When the gas-phase ligand exchange WF6 + TiCl4 → WClF5 + TiCl3F is calculated with transition-state theory with Eckart tunneling on ωB97M-V//ωB97X-D3(BJ) (remark: not checked against measurements), the log10 of the rate constant in cm³ molecule⁻¹ s⁻¹ (100 °C, high-pressure limit) is -23.5, the log10 of the rate constant in cm³ molecule⁻¹ s⁻¹ (200 °C, high-pressure limit) is -21.7, the log10 of the rate constant in cm³ molecule⁻¹ s⁻¹ (300 °C, high-pressure limit) is -20.5 and the log10 of the rate constant in cm³ molecule⁻¹ s⁻¹ (400 °C, high-pressure limit) is -19.6.
We ran transition-state theory with Eckart tunneling on ωB97M-V//ωB97X-D3(BJ) on the gas-phase reaction HfI4 + Si(OCH3)(OSiH3)3 → Hf(CH3O)I3 + SiI(OSiH3)3 (second reactant: a molecular model of a methoxy group; surface modeled: silica) (remark: not checked against measurements; another of the model's groups binds in the highest saddle, which may lie too low; overstated, as the saddle lies below the reactants) and found that its log10 of the rate constant in cm³ molecule⁻¹ s⁻¹ (100 °C, high-pressure limit) is -18.3, its log10 of the rate constant in cm³ molecule⁻¹ s⁻¹ (200 °C, high-pressure limit) is -18.2, its log10 of the rate constant in cm³ molecule⁻¹ s⁻¹ (300 °C, high-pressure limit) is -18.0 and its log10 of the rate constant in cm³ molecule⁻¹ s⁻¹ (400 °C, high-pressure limit) is -17.9.
When the gas-phase ligand exchange Ir(MeCp)(cod) + AlH3 → IrH(cod) + AlH2(MeCp) (cod: 1,5-cyclooctadiene) is calculated with transition-state theory with Eckart tunneling on r2SCAN-D4//ωB97X-D3(BJ) (remark: not checked against measurements; in ωB97M-V at 300 °C it's limited by the products' separation, so only an upper bound; one step's saddle wasn't found in DFT), the log10 of the rate constant in cm³ molecule⁻¹ s⁻¹ (100 °C, high-pressure limit) is -24.2, the log10 of the rate constant in cm³ molecule⁻¹ s⁻¹ (200 °C, high-pressure limit) is -20.4, the log10 of the rate constant in cm³ molecule⁻¹ s⁻¹ (300 °C, high-pressure limit) is -17.9 and the log10 of the rate constant in cm³ molecule⁻¹ s⁻¹ (400 °C, high-pressure limit) is -16.2.
When the gas-phase formation of SiH2ClN(CH3)2 and H2 from SiH3N(CH3)2 and HCl by protonolysis is calculated with transition-state theory with Eckart tunneling on PW6B95-D3(BJ)//ωB97X-D3(BJ) (remark: the same calculation in ωB97M-V missed its lab check on rates), the log10 of the rate constant in cm³ molecule⁻¹ s⁻¹ (100 °C, high-pressure limit) is -28.4, the log10 of the rate constant in cm³ molecule⁻¹ s⁻¹ (200 °C, high-pressure limit) is -25.2, the log10 of the rate constant in cm³ molecule⁻¹ s⁻¹ (300 °C, high-pressure limit) is -23.1 and the log10 of the rate constant in cm³ molecule⁻¹ s⁻¹ (400 °C, high-pressure limit) is -21.6.
When the abstraction reaction Al(CH3)3 + CH3 → Al(CH2)(CH3)2 + CH4 in the gas phase is calculated with transition-state theory with Eckart tunneling on CCSD(T)//ωB97X-D3(BJ) (remark: this method's rates of abstraction were about tenfold off measurements), the log10 of the rate constant in cm³ molecule⁻¹ s⁻¹ (100 °C, high-pressure limit) is -18.4, the log10 of the rate constant in cm³ molecule⁻¹ s⁻¹ (200 °C, high-pressure limit) is -17.2, the log10 of the rate constant in cm³ molecule⁻¹ s⁻¹ (300 °C, high-pressure limit) is -16.4 and the log10 of the rate constant in cm³ molecule⁻¹ s⁻¹ (400 °C, high-pressure limit) is -15.8.
We ran transition-state theory with Eckart tunneling on ωB97M-V//ωB97X-D3(BJ) on the gas-phase ligand exchange NiCp2 + AlCl3 → NiCpCl + AlCpCl2 (remark: not checked against measurements; in ωB97M-V at 300 °C it's limited by the products' separation, so only an upper bound; overstated, as the saddle lies below the reactants) and found that its log10 of the rate constant in cm³ molecule⁻¹ s⁻¹ (100 °C, high-pressure limit) is -16.4, its log10 of the rate constant in cm³ molecule⁻¹ s⁻¹ (200 °C, high-pressure limit) is -14.6, its log10 of the rate constant in cm³ molecule⁻¹ s⁻¹ (300 °C, high-pressure limit) is -13.5 and its log10 of the rate constant in cm³ molecule⁻¹ s⁻¹ (400 °C, high-pressure limit) is -13.0.
When the gas-phase formation of MoOCl2I and HCl from MoOCl3 and HI by protonolysis is calculated with transition-state theory with Eckart tunneling on ωB97M-V//ωB97X-D3(BJ) (remark: this method missed its lab check on rates), the log10 of the rate constant in cm³ molecule⁻¹ s⁻¹ (100 °C, high-pressure limit) is -14.2, the log10 of the rate constant in cm³ molecule⁻¹ s⁻¹ (200 °C, high-pressure limit) is -14.1, the log10 of the rate constant in cm³ molecule⁻¹ s⁻¹ (300 °C, high-pressure limit) is -14.0 and the log10 of the rate constant in cm³ molecule⁻¹ s⁻¹ (400 °C, high-pressure limit) is -13.8.
We ran transition-state theory with Eckart tunneling on ωB97M-V//ωB97X-D3(BJ) on the gas-phase ligand exchange TiF4 + Si2H6 → TiHF3 + SiH3SiH2F (remark: not checked against measurements) and found that its log10 of the rate constant in cm³ molecule⁻¹ s⁻¹ (100 °C, high-pressure limit) is -29.0, its log10 of the rate constant in cm³ molecule⁻¹ s⁻¹ (200 °C, high-pressure limit) is -25.8, its log10 of the rate constant in cm³ molecule⁻¹ s⁻¹ (300 °C, high-pressure limit) is -23.6 and its log10 of the rate constant in cm³ molecule⁻¹ s⁻¹ (400 °C, high-pressure limit) is -22.1.
When the gas-phase silylation WOCl4 + SiH4 → WO(SiH3)Cl3 + HCl is calculated with transition-state theory with Eckart tunneling on ωB97M-V//ωB97X-D3(BJ) (ωB97X-V for some structures) (remark: not checked against measurements), the log10 of the rate constant in cm³ molecule⁻¹ s⁻¹ (100 °C, high-pressure limit) is -32.0, the log10 of the rate constant in cm³ molecule⁻¹ s⁻¹ (200 °C, high-pressure limit) is -28.0, the log10 of the rate constant in cm³ molecule⁻¹ s⁻¹ (300 °C, high-pressure limit) is -25.2 and the log10 of the rate constant in cm³ molecule⁻¹ s⁻¹ (400 °C, high-pressure limit) is -23.3.
We ran transition-state theory with Eckart tunneling on PBE0-D3(BJ)//ωB97X-D3(BJ) on the gas-phase ligand exchange MoH2Cp2 + Zn(C2H5)2 → MoH(C2H5)Cp2 + ZnH(C2H5) (remark: not checked against measurements; part of the path wasn't followed, so the barrier may be higher) and found that its log10 of the rate constant in cm³ molecule⁻¹ s⁻¹ (100 °C, high-pressure limit) is -37.6, its log10 of the rate constant in cm³ molecule⁻¹ s⁻¹ (200 °C, high-pressure limit) is -33.1, its log10 of the rate constant in cm³ molecule⁻¹ s⁻¹ (300 °C, high-pressure limit) is -30.1 and its log10 of the rate constant in cm³ molecule⁻¹ s⁻¹ (400 °C, high-pressure limit) is -28.0.
We ran transition-state theory with Eckart tunneling on PBE0-D3(BJ)//ωB97X-D3(BJ) on the bimolecular gas-phase exchange HfCl4 + Zn(C2H5)2 → Hf(C2H5)Cl3 + Zn(C2H5)Cl (remark: not checked against measurements; part of the path wasn't followed, so the barrier may be higher; overstated, as the saddle lies below the reactants) and found that its log10 of the rate constant in cm³ molecule⁻¹ s⁻¹ (100 °C, high-pressure limit) is -13.0, its log10 of the rate constant in cm³ molecule⁻¹ s⁻¹ (200 °C, high-pressure limit) is -13.6, its log10 of the rate constant in cm³ molecule⁻¹ s⁻¹ (300 °C, high-pressure limit) is -13.9 and its log10 of the rate constant in cm³ molecule⁻¹ s⁻¹ (400 °C, high-pressure limit) is -14.1.
We ran transition-state theory with Eckart tunneling on ωB97M-V//ωB97X-D3(BJ) on the gas-phase addition of NH3 to MoO2Cl2 to form Mo(NH2O)(OH)Cl2 (remark: not checked against measurements; spin-contaminated; part of the path wasn't followed, so the barrier may be higher; needs a change of spin, so may be far slower; may be far slower at low pressure) and found that its log10 of the rate constant in cm³ molecule⁻¹ s⁻¹ (100 °C, singlet path, high-pressure limit) is -54.8, its log10 of the rate constant in cm³ molecule⁻¹ s⁻¹ (200 °C, singlet path, high-pressure limit) is -46.1, its log10 of the rate constant in cm³ molecule⁻¹ s⁻¹ (300 °C, singlet path, high-pressure limit) is -40.4 and its log10 of the rate constant in cm³ molecule⁻¹ s⁻¹ (400 °C, singlet path, high-pressure limit) is -36.4.
We ran transition-state theory with Eckart tunneling on r2SCAN-D4//ωB97X-D3(BJ) on the reaction Ta(CH3)3Cl2(g) + Si2H6(g) → Ta(SiH3)(CH3)3Cl(g) + SiH3Cl(g) (remark: not checked against measurements) and found that its log10 of the rate constant in cm³ molecule⁻¹ s⁻¹ (100 °C, high-pressure limit) is -41.5, its log10 of the rate constant in cm³ molecule⁻¹ s⁻¹ (200 °C, high-pressure limit) is -36.0, its log10 of the rate constant in cm³ molecule⁻¹ s⁻¹ (300 °C, high-pressure limit) is -32.4 and its log10 of the rate constant in cm³ molecule⁻¹ s⁻¹ (400 °C, high-pressure limit) is -29.8.
We ran transition-state theory with Eckart tunneling on ωB97M-V//ωB97X-D3(BJ) on the gas-phase oxidative addition of SiH4 to RhCl(PF3) to form RhH(SiH3)Cl(PF3) (remark: this method missed its lab check on rates; needs a change of spin, so may be far slower; may be far slower at low pressure; a path in another spin may be far faster) and found that its log10 of the rate constant in cm³ molecule⁻¹ s⁻¹ (100 °C, triplet path, high-pressure limit) is -21.6, its log10 of the rate constant in cm³ molecule⁻¹ s⁻¹ (200 °C, triplet path, high-pressure limit) is -19.7, its log10 of the rate constant in cm³ molecule⁻¹ s⁻¹ (300 °C, triplet path, high-pressure limit) is -18.3 and its log10 of the rate constant in cm³ molecule⁻¹ s⁻¹ (400 °C, triplet path, high-pressure limit) is -17.4.
When the gas-phase formation of Si(CH3)3(OCH3) and HCl from SiCl(CH3)3 and CH3OH by protonolysis is calculated with transition-state theory with Eckart tunneling on CCSD(T)//ωB97X-D3(BJ) (remark: the same calculation in ωB97M-V missed its lab check on rates), the log10 of the rate constant in cm³ molecule⁻¹ s⁻¹ (100 °C, high-pressure limit) is -28.4, the log10 of the rate constant in cm³ molecule⁻¹ s⁻¹ (200 °C, high-pressure limit) is -25.5, the log10 of the rate constant in cm³ molecule⁻¹ s⁻¹ (300 °C, high-pressure limit) is -23.5 and the log10 of the rate constant in cm³ molecule⁻¹ s⁻¹ (400 °C, high-pressure limit) is -22.2.
We ran transition-state theory with Eckart tunneling on r2SCAN-D4//ωB97X-D3(BJ) on the bimolecular gas-phase exchange Ti(CH3)Cl3 + Si2H6 → TiH(CH3)Cl2 + SiH3SiH2Cl (remark: not checked against measurements) and found that its log10 of the rate constant in cm³ molecule⁻¹ s⁻¹ (100 °C, high-pressure limit) is -30.3, its log10 of the rate constant in cm³ molecule⁻¹ s⁻¹ (200 °C, high-pressure limit) is -27.0, its log10 of the rate constant in cm³ molecule⁻¹ s⁻¹ (300 °C, high-pressure limit) is -24.8 and its log10 of the rate constant in cm³ molecule⁻¹ s⁻¹ (400 °C, high-pressure limit) is -23.3.
When the abstraction reaction BCl3 + SiCl3 → BCl2 + SiCl4 in the gas phase is calculated with transition-state theory with Eckart tunneling on r2SCAN-D4//ωB97X-D3(BJ), the log10 of the rate constant in cm³ molecule⁻¹ s⁻¹ (100 °C, high-pressure limit) is -22.1, the log10 of the rate constant in cm³ molecule⁻¹ s⁻¹ (200 °C, high-pressure limit) is -20.5, the log10 of the rate constant in cm³ molecule⁻¹ s⁻¹ (300 °C, high-pressure limit) is -19.5 and the log10 of the rate constant in cm³ molecule⁻¹ s⁻¹ (400 °C, high-pressure limit) is -18.7.
When the gas-phase protolysis SiHCl3 + HN(CH3)2 → SiHCl2N(CH3)2 + HCl is calculated with transition-state theory with Eckart tunneling on PW6B95-D3(BJ)//ωB97X-D3(BJ) (remark: the same calculation in ωB97M-V missed its lab check on rates), the log10 of the rate constant in cm³ molecule⁻¹ s⁻¹ (100 °C, high-pressure limit) is -18.2, the log10 of the rate constant in cm³ molecule⁻¹ s⁻¹ (200 °C, high-pressure limit) is -17.4, the log10 of the rate constant in cm³ molecule⁻¹ s⁻¹ (300 °C, high-pressure limit) is -17.0 and the log10 of the rate constant in cm³ molecule⁻¹ s⁻¹ (400 °C, high-pressure limit) is -16.6.
We ran transition-state theory with Eckart tunneling on PW6B95-D3(BJ)//ωB97X-D3(BJ) on the abstraction reaction RhH(CO)4 + CH3 → Rh(CO)4 + CH4 in the gas phase (remark: not checked against measurements; overstated, as the saddle lies below the reactants) and found that its log10 of the rate constant in cm³ molecule⁻¹ s⁻¹ (100 °C, high-pressure limit) is -12.1, its log10 of the rate constant in cm³ molecule⁻¹ s⁻¹ (200 °C, high-pressure limit) is -12.2, its log10 of the rate constant in cm³ molecule⁻¹ s⁻¹ (300 °C, high-pressure limit) is -12.2 and its log10 of the rate constant in cm³ molecule⁻¹ s⁻¹ (400 °C, high-pressure limit) is -12.1.
When the gas-phase oxidative addition CuCp + NH3 → CuH(NH2)Cp is calculated with transition-state theory with Eckart tunneling on r2SCAN-D4//ωB97X-D3(BJ) (remark: the same calculation in ωB97M-V missed its lab check on rates; needs a change of spin, so may be far slower; may be far slower at low pressure; the pair may be trapped as a complex; a path in another spin may be far faster), the log10 of the rate constant in cm³ molecule⁻¹ s⁻¹ (100 °C, triplet path, high-pressure limit) is -33.1, the log10 of the rate constant in cm³ molecule⁻¹ s⁻¹ (200 °C, triplet path, high-pressure limit) is -28.6, the log10 of the rate constant in cm³ molecule⁻¹ s⁻¹ (300 °C, triplet path, high-pressure limit) is -25.6 and the log10 of the rate constant in cm³ molecule⁻¹ s⁻¹ (400 °C, triplet path, high-pressure limit) is -23.4.
We ran transition-state theory with Eckart tunneling on PBE0-D3(BJ)//ωB97X-D3(BJ) on the reaction ZrCl4(g) + SiHCl3(g) → Zr(SiCl3)Cl3(g) + HCl(g) (remark: not checked against measurements) and found that its log10 of the rate constant in cm³ molecule⁻¹ s⁻¹ (100 °C, high-pressure limit) is -39.2, its log10 of the rate constant in cm³ molecule⁻¹ s⁻¹ (200 °C, high-pressure limit) is -33.9, its log10 of the rate constant in cm³ molecule⁻¹ s⁻¹ (300 °C, high-pressure limit) is -30.5 and its log10 of the rate constant in cm³ molecule⁻¹ s⁻¹ (400 °C, high-pressure limit) is -28.0.
We ran transition-state theory with Eckart tunneling on PBE0-D3(BJ)//ωB97X-D3(BJ) (ωB97X-V for some structures) on the gas-phase oxidative addition Ru(PhEt) + H2O → RuH(PhEt)(OH) (PhEt: ethylbenzene) (remark: the same calculation in ωB97M-V missed its lab check on rates; needs a change of spin, so may be far slower; may be far slower at low pressure) and found that its log10 of the rate constant in cm³ molecule⁻¹ s⁻¹ (100 °C, singlet path, high-pressure limit) is -17.0, its log10 of the rate constant in cm³ molecule⁻¹ s⁻¹ (200 °C, singlet path, high-pressure limit) is -16.4, its log10 of the rate constant in cm³ molecule⁻¹ s⁻¹ (300 °C, singlet path, high-pressure limit) is -15.9 and its log10 of the rate constant in cm³ molecule⁻¹ s⁻¹ (400 °C, singlet path, high-pressure limit) is -15.6.
When the gas-phase reaction Si(CH3)3(N(CH3)2) + SiH(OSiH3)3 → Si(CH3)3(Si(OSiH3)3) + HN(CH3)2 (second reactant: a molecular model of a hydride; surface modeled: silica) is calculated with transition-state theory with Eckart tunneling on PW6B95-D3(BJ)//ωB97X-D3(BJ) (remark: not checked against measurements), the log10 of the rate constant in cm³ molecule⁻¹ s⁻¹ (100 °C, high-pressure limit) is -42.2, the log10 of the rate constant in cm³ molecule⁻¹ s⁻¹ (200 °C, high-pressure limit) is -36.7, the log10 of the rate constant in cm³ molecule⁻¹ s⁻¹ (300 °C, high-pressure limit) is -33.1 and the log10 of the rate constant in cm³ molecule⁻¹ s⁻¹ (400 °C, high-pressure limit) is -30.6.
We ran transition-state theory with Eckart tunneling on PW6B95-D3(BJ)//ωB97X-D3(BJ) on the gas-phase formation of SiCl3NHNH2 and HCl from SiCl4 and N2H4 by protonolysis (remark: the same calculation in ωB97M-V missed its lab check on rates) and found that its log10 of the rate constant in cm³ molecule⁻¹ s⁻¹ (100 °C, high-pressure limit) is -22.6, its log10 of the rate constant in cm³ molecule⁻¹ s⁻¹ (200 °C, high-pressure limit) is -20.8, its log10 of the rate constant in cm³ molecule⁻¹ s⁻¹ (300 °C, high-pressure limit) is -19.6 and its log10 of the rate constant in cm³ molecule⁻¹ s⁻¹ (400 °C, high-pressure limit) is -18.7.
When the bimolecular gas-phase exchange BBr3 + SiH2Cl2 → BBr2Cl + SiH2BrCl is calculated with transition-state theory with Eckart tunneling on r2SCAN-D4//ωB97X-D3(BJ) (remark: not checked against measurements), the log10 of the rate constant in cm³ molecule⁻¹ s⁻¹ (100 °C, high-pressure limit) is -30.3, the log10 of the rate constant in cm³ molecule⁻¹ s⁻¹ (200 °C, high-pressure limit) is -27.0, the log10 of the rate constant in cm³ molecule⁻¹ s⁻¹ (300 °C, high-pressure limit) is -24.8 and the log10 of the rate constant in cm³ molecule⁻¹ s⁻¹ (400 °C, high-pressure limit) is -23.3.
When the gas-phase protolysis CoCp(CO)2 + HCl → CoCl(CO)2 + CpH is calculated with transition-state theory with Eckart tunneling on PBE0-D3(BJ)//ωB97X-D3(BJ) (remark: the same calculation in ωB97M-V missed its lab check on rates; needs a change of spin, so may be far slower), the log10 of the rate constant in cm³ molecule⁻¹ s⁻¹ (100 °C, triplet path, high-pressure limit) is -19.5, the log10 of the rate constant in cm³ molecule⁻¹ s⁻¹ (200 °C, triplet path, high-pressure limit) is -18.0, the log10 of the rate constant in cm³ molecule⁻¹ s⁻¹ (300 °C, triplet path, high-pressure limit) is -17.0 and the log10 of the rate constant in cm³ molecule⁻¹ s⁻¹ (400 °C, triplet path, high-pressure limit) is -16.2.
We ran transition-state theory with Eckart tunneling on r2SCAN-D4//ωB97X-D3(BJ) on the gas-phase oxidative addition of CH3CH2I to Pt(CH3)2 to form Pt(C2H5)(CH3)2I (remark: the same calculation in ωB97M-V missed its lab check on rates; overstated, as the saddle lies below the reactants; may be far slower at low pressure; backside and radical paths weren't searched) and found that its log10 of the rate constant in cm³ molecule⁻¹ s⁻¹ (100 °C, high-pressure limit) is -10.6, its log10 of the rate constant in cm³ molecule⁻¹ s⁻¹ (200 °C, high-pressure limit) is -11.5, its log10 of the rate constant in cm³ molecule⁻¹ s⁻¹ (300 °C, high-pressure limit) is -12.1 and its log10 of the rate constant in cm³ molecule⁻¹ s⁻¹ (400 °C, high-pressure limit) is -12.5.
We ran transition-state theory with Eckart tunneling on ωB97M-V//ωB97X-D3(BJ) on the gas-phase abstraction Ru(C6H6)(chd) + CH3 → Ru(cyclo[CH2CHCHCHCHCH])(C6H6) + CH4 (chd: 1,3-cyclohexadiene) (remark: not checked against measurements) and found that its log10 of the rate constant in cm³ molecule⁻¹ s⁻¹ (100 °C, high-pressure limit) is -18.1, its log10 of the rate constant in cm³ molecule⁻¹ s⁻¹ (200 °C, high-pressure limit) is -17.3, its log10 of the rate constant in cm³ molecule⁻¹ s⁻¹ (300 °C, high-pressure limit) is -16.6 and its log10 of the rate constant in cm³ molecule⁻¹ s⁻¹ (400 °C, high-pressure limit) is -16.1.
We ran transition-state theory with Eckart tunneling on CCSD(T)//ωB97X-D3(BJ) on the gas-phase protolysis AlF3 + HCl → AlClF2 + HF (remark: the same calculation in ωB97M-V missed its lab check on rates; in ωB97M-V at 300 °C it's limited by the products' separation, so only an upper bound; overstated, as the saddle lies below the reactants) and found that its log10 of the rate constant in cm³ molecule⁻¹ s⁻¹ (100 °C, high-pressure limit) is -12.6, its log10 of the rate constant in cm³ molecule⁻¹ s⁻¹ (200 °C, high-pressure limit) is -11.9, its log10 of the rate constant in cm³ molecule⁻¹ s⁻¹ (300 °C, high-pressure limit) is -11.7 and its log10 of the rate constant in cm³ molecule⁻¹ s⁻¹ (400 °C, high-pressure limit) is -11.7.
When the gas-phase protolysis SiH2Cl2 + CH3OH → SiHCl2OCH3 + H2 is calculated with transition-state theory with Eckart tunneling on PBE0-D3(BJ)//ωB97X-D3(BJ) (remark: the same calculation in ωB97M-V missed its lab check on rates), the log10 of the rate constant in cm³ molecule⁻¹ s⁻¹ (100 °C, high-pressure limit) is -28.3, the log10 of the rate constant in cm³ molecule⁻¹ s⁻¹ (200 °C, high-pressure limit) is -25.5, the log10 of the rate constant in cm³ molecule⁻¹ s⁻¹ (300 °C, high-pressure limit) is -23.5 and the log10 of the rate constant in cm³ molecule⁻¹ s⁻¹ (400 °C, high-pressure limit) is -22.1.
When the gas-phase reaction Al(CH3)3 + HOSiH2OSiH2OH → Al(OSiH2OSiH2OH)(CH3)2 + CH4 (path: proton relay through the neighboring OH; second reactant: a molecular model of a pair of neighbouring silanols; surface modeled: silica) is calculated with transition-state theory with Eckart tunneling on PW6B95-D3(BJ)//ωB97X-D3(BJ) (remark: not checked against measurements; the direct proton transfer may be lower; overstated, as the saddle lies below the reactants), the log10 of the rate constant in cm³ molecule⁻¹ s⁻¹ (100 °C, high-pressure limit) is -11.6, the log10 of the rate constant in cm³ molecule⁻¹ s⁻¹ (200 °C, high-pressure limit) is -12.4, the log10 of the rate constant in cm³ molecule⁻¹ s⁻¹ (300 °C, high-pressure limit) is -12.9 and the log10 of the rate constant in cm³ molecule⁻¹ s⁻¹ (400 °C, high-pressure limit) is -13.3.
We ran transition-state theory with Eckart tunneling on ωB97M-V//ωB97X-D3(BJ) (ωB97X-V for some structures) on the gas-phase oxidative addition MoCp(CO)(NO) + NH3 → MoH(NH2)Cp(CO)(NO) (remark: this method missed its lab check on rates; may be far slower at low pressure; the pair may be trapped as a complex) and found that its log10 of the rate constant in cm³ molecule⁻¹ s⁻¹ (100 °C, high-pressure limit) is -16.0, its log10 of the rate constant in cm³ molecule⁻¹ s⁻¹ (200 °C, high-pressure limit) is -15.5, its log10 of the rate constant in cm³ molecule⁻¹ s⁻¹ (300 °C, high-pressure limit) is -15.1 and its log10 of the rate constant in cm³ molecule⁻¹ s⁻¹ (400 °C, high-pressure limit) is -14.8.